crystal	theory	remark	thermopower at 300 K [uV/K]
amorphous Zr67W28Ir5	r2SCAN meta-GGA	a learned potential made the glass; some cells are partly ordered; not converged	2.7